According to r2SCAN with spin–orbit coupling, ZrBr2Cl2 in P2/c has a spin-splitting energy ΔE (VB) of 0.00 meV, a k-linear spin-splitting coefficient of the valence band of 0.00 eV Å, a spin splitting of the conduction band of 0.00 meV and a conduction band spin splitting parameter α$_{c}$ of 0.00 eV Å.